formula, case, functional, remark, result
sublimation 1/2 Ga2(OtBu)2(Me)2Cl2(s) → GaC5ClH12O(g), "molecular crystal, space group P21/c, Z = 2 in the primitive cell", rev-vdW-DF2, this method missed its lab check on differences between like compounds; this functional's sublimation energies depend on the pseudopotentials, static-lattice sublimation energy 151.1 kJ/mol; estimated sublimation enthalpy ΔH_sub at 298 K (static ΔE_sub − 2RT) 146.1 kJ/mol
solid Ir(hfac)(C2H4)2, "molecular crystal, space group Pnma, 4 formula units per primitive cell, hypothetical packing copied from the Rh analogue", r²SCAN-D4//rev-vdW-DF2, the same calculation in rev-vdW-DF2 missed its lab check on differences between like compounds, static-lattice sublimation energy 92.2 kJ/mol; estimated sublimation enthalpy ΔH_sub at 298 K (static ΔE_sub − 2RT) 87.2 kJ/mol; D4 dispersion contribution to the static sublimation energy 56.9 kJ/mol
sublimation Ga3(C6H14Sb)3(Me)6(s) → Ga3(C6H14Sb)3(Me)6(g) (C6H14Sb has SMILES C[CH](C)[Sb-][CH](C)C), "molecular crystal, space group P21/c, Z = 4 in the primitive cell", r²SCAN+rVV10//rev-vdW-DF2, the same calculation in rev-vdW-DF2 missed its lab check on differences between like compounds, static-lattice sublimation energy 160.3 kJ/mol; estimated sublimation enthalpy ΔH_sub at 298 K (static ΔE_sub − 2RT) 155.4 kJ/mol
solid Hf(C13H21)(Me)3 (C13H21 has SMILES CC(C)(C)c1cc[c-](C(C)(C)C)c1), "molecular crystal, space group P21/c, 4 formula units per primitive cell", r²SCAN+rVV10//rev-vdW-DF2, the same calculation in rev-vdW-DF2 missed its lab check on differences between like compounds, static-lattice sublimation energy 102.4 kJ/mol; estimated sublimation enthalpy ΔH_sub at 298 K (static ΔE_sub − 2RT) 97.4 kJ/mol
the sublimation 1/2 Ga2(C7H13N2)2(Me)4(s) → GaC9H19N2(g) (C7H13N2 has SMILES CC(C)[N-]C1=NCCC1), "molecular crystal, space group P21/c, 2 formula units per primitive cell, hypothetical packing copied from the Al analogue", r²SCAN+rVV10//rev-vdW-DF2, the same calculation in rev-vdW-DF2 missed its lab check on differences between like compounds, static-lattice sublimation energy 128.4 kJ/mol; ΔH_subl at T = 298 K 121.5 kJ/mol
sublimation 1/2 Al2(NHtBu)2Cl4(s) → AlC4Cl2H10N(g), "molecular crystal, space group P21/c, Z = 2 in the primitive cell, hypothetical structure based on the Ga analogue", PBE0-D4//rev-vdW-DF2, the same calculation in rev-vdW-DF2 missed its lab check on differences between like compounds, static-lattice sublimation energy 202.9 kJ/mol; ΔH_subl at T = 298 K 196.8 kJ/mol
solid Al(C11H13N2O)(Me)2 (C11H13N2O has SMILES CC([O-])=CC(C)=NCc1ccccn1), "molecular crystal, SG Pnma, 4 f.u./primitive cell", PBE0-D4//rev-vdW-DF2, the same calculation in rev-vdW-DF2 missed its lab check on differences between like compounds, static-lattice sublimation energy 110.1 kJ/mol; estimated sublimation enthalpy ΔH_sub at 298 K (static ΔE_sub − 2RT) 105.2 kJ/mol; D4 dispersion contribution to the static sublimation energy 112.5 kJ/mol
solid Zn(C8H14NO2)2 (C8H14NO2 has SMILES CCCN=C(C)C=C([O-])OC), "molecular crystal, space group P-1, Z = 2 in the primitive cell", rev-vdW-DF2, this method missed its lab check on differences between like compounds; this functional's sublimation energies depend on the pseudopotentials, static-lattice sublimation energy 147.3 kJ/mol; ΔH_subl at T = 298 K 143.5 kJ/mol; negative of the intermolecular lattice energy 159.0 kJ/mol; single-molecule energy change on optimisation in vacuo from the solid-state geometry -11.7 kJ/mol
sublimation 1/2 Ga2(C8H15N2)2(Me)4(s) → GaC10H21N2(g) (C8H15N2 has SMILES CC(C)(C)N=C1CCC[N-]1), "molecular crystal, space group P21/c, Z = 4 in the primitive cell, hypothetical structure based on the Al analogue", PBE0-D4//rev-vdW-DF2, the same calculation in rev-vdW-DF2 missed its lab check on differences between like compounds, static-lattice sublimation energy 107.0 kJ/mol; estimated sublimation enthalpy ΔH_sub at 298 K (static ΔE_sub − 2RT) 102.0 kJ/mol
solid Y(iPr-guan)3, "molecular crystal, space group P-1, Z = 2 in the primitive cell", rev-vdW-DF2, this method missed its lab check on differences between like compounds; this functional's sublimation energies depend on the pseudopotentials, static-lattice sublimation energy 150.9 kJ/mol; ΔH_subl at T = 298 K 147.5 kJ/mol; negative of the intermolecular lattice energy 160.6 kJ/mol; single-molecule energy change on optimisation in vacuo from the solid-state geometry -9.7 kJ/mol
the sublimation 2 ZrF4(s) → Zr2F8(g), "framework structure, space group P42/m, 8 formula units per primitive cell", r²SCAN+rVV10//rev-vdW-DF2, the same calculation in rev-vdW-DF2 missed its lab check on differences between like compounds, static-lattice sublimation energy 416.5 kJ/mol; ΔH_subl at T = 298 K 412.4 kJ/mol
solid-state Ho(C5H5)3, "molecules joined by long bonds, space group P21/c, 8 formula units per primitive cell", rev-vdW-DF2, this method missed its lab check on differences between like compounds; this functional's sublimation energies depend on the pseudopotentials, static-lattice sublimation energy 132.9 kJ/mol; estimated sublimation enthalpy ΔH_sub at 298 K (static ΔE_sub − 2RT) 128.0 kJ/mol; negative of the intermolecular lattice energy 160.0 kJ/mol; single-molecule energy change on optimisation in vacuo from the solid-state geometry -27.1 kJ/mol
solid Hf(C5Me5)(BH4)2Cl, "molecular crystal, space group P21/c, Z = 4 in the primitive cell, hypothetical structure based on the Zr analogue", rev-vdW-DF2, this method missed its lab check on differences between like compounds; this functional's sublimation energies depend on the pseudopotentials, static-lattice sublimation energy 110.2 kJ/mol; estimated sublimation enthalpy ΔH_sub at 298 K (static ΔE_sub − 2RT) 105.2 kJ/mol; negative of the intermolecular lattice energy 112.2 kJ/mol; single-molecule energy change on optimisation in vacuo from the solid-state geometry -2.0 kJ/mol
solid Si2H6O (SMILES [SiH3]O[SiH3]), "molecular crystal, P212121, Z = 4 (primitive cell)", rev-vdW-DF2, this method missed its lab check on differences between like compounds; this functional's sublimation energies depend on the pseudopotentials, static-lattice sublimation energy 46.6 kJ/mol; ΔH_subl at T = 298 K 40.7 kJ/mol; negative of the intermolecular lattice energy 47.9 kJ/mol; single-molecule energy change on optimisation in vacuo from the solid-state geometry -1.3 kJ/mol
sublimation 2 Zn(C4H7O2)2(s) → Zn2C16H28O8(g) (C4H7O2 has SMILES CC(C)C(=O)[O-]), "chain structure, space group P21, 4 formula units per primitive cell", PBE0-D4//rev-vdW-DF2, "the same calculation in rev-vdW-DF2 missed its lab check on differences between like compounds; the volume may be wrong, to judge by measurements", static-lattice sublimation energy 231.5 kJ/mol; estimated sublimation enthalpy ΔH_sub at 298 K (static ΔE_sub − 2RT) 226.5 kJ/mol
solid Zn4(C4H10NO)3(OMe)(Me)4 (C4H10NO has SMILES CCN([O-])CC), "molecular crystal, space group R3, 1 formula unit per primitive cell", rev-vdW-DF2, this method missed its lab check on differences between like compounds; this functional's sublimation energies depend on the pseudopotentials, static-lattice sublimation energy 143.2 kJ/mol; ΔH_subl at T = 298 K 139.8 kJ/mol; negative of the intermolecular lattice energy 151.8 kJ/mol; single-molecule energy change on optimisation in vacuo from the solid-state geometry -8.7 kJ/mol